{"compound": "Hf2WTiO8", "space_group": "C2/m, monoclinic", "system": "+1.6% isotropic strain within the (010) plane", "method": "PET-MAD-S 1.6 (machine-learned potential)", "energy relative to the unstrained cell [meV/atom]": 5.416, "mean in-plane stress, positive in tension [GPa]": 4.814}
{"compound": "ordered YMg1.5Cd2.5", "space_group": "Amm2, orthorhombic", "method": "MS2", "remark": "doubtful: it includes the strain energy of another functional's geometry", "energy of formation [eV/atom]": -0.11}
{"compound": "niobium phosphide", "space_group": "I4_1md, tetragonal", "system": "-1.5% isotropic strain within the (110) plane", "method": "PET-MAD-S 1.6 (machine-learned potential)", "energy relative to the unstrained cell [meV/atom]": 8.983, "mean in-plane stress, positive in tension [GPa]": -6.087}
{"compound": "Ga2AlAs3", "space_group": "I-4m2", "method": "GFN1-xTB (tight binding)", "shear modulus (Hill average) [GPa]": 29.02, "Young's modulus (Hill average) [GPa]": 74.84, "Poisson's ratio (Hill average)": 0.289, "Vickers hardness (empirical estimate) [GPa]": 4.383, "longitudinal speed of sound in a polycrystal [km/s]": 4.583, "transverse speed of sound in a polycrystal [km/s]": 2.495}
{"compound": "HfAu2", "space_group": "I4/mmm, tetragonal", "system": "pressure: 2 GPa", "method": "MACE-MPA-0 (machine-learned potential)", "remark": "without LO-TO splitting", "top optical phonon [cm-1]": 152}
{"compound": "WMoN2", "space_group": "Imm2", "system": "+2.4% uniaxial strain along [010]", "method": "SCAN", "volume [Å³/atom]": 10.2}
{"compound": "strontium hafnate", "space_group": "Pm-3m, cubic", "system": "pressure: 20 GPa", "method": "DFT (LDA)", "remark": "without LO-TO splitting", "top optical phonon [cm-1]": 750}
{"compound": "ordered In0.5Ga0.5S", "space_group": "P-6m2, hexagonal", "system": "at the lattice parameters of InGaSe2", "method": "PBE0@PBE", "calculated band gap [eV]": 1.86}
{"compound": "Al3PAsSb", "space_group": "P3m1, trigonal", "system": "-3% isotropic strain within the (0001) plane", "method": "PET-MAD-S 1.6 (machine-learned potential)", "volume [Å³/atom]": 23.1}
{"compound": "MoCoSi4", "space_group": "R-3m, rhombohedral", "method": "DFT (LDA)", "remark": "doubtful: it includes the strain energy of another functional's geometry", "energy of formation [eV/atom]": -0.33}
{"compound": "K4Ag2AsBi", "space_group": "Amm2, orthorhombic", "system": "-1.5% isotropic strain within the (001) plane", "method": "PET-MAD-S 1.6+D3(BJ) (machine-learned potential)", "energy relative to the unstrained cell [meV/atom]": 1.523, "mean in-plane stress, positive in tension [GPa]": -0.534}
{"compound": "NbTeF2", "space_group": "P4/mmm", "system": "+1.2% biaxial strain in the (001) plane", "method": "DFT (LDA)", "volume [Å³/atom]": 21.6}